Calculated properties

Task: estimate the scalar-relativistic r2SCAN result for a free pair of neutral hafnium and mercury atoms (energetically most favorable electronic state identified).
Answer: energy of the next electron configuration found above the lowest (1 Å apart) 0.04 eV, energy of the next electron configuration found above the lowest (1.1 Å apart) 0.33 eV, energy of the next electron configuration found above the lowest (1.2 Å apart) 0.56 eV, energy of the next electron configuration found above the lowest (1.3 Å apart) 0.64 eV, energy of the next electron configuration found above the lowest (1.4 Å apart) 0.68 eV and energy of the next electron configuration found above the lowest (1.5 Å apart) 0.64 eV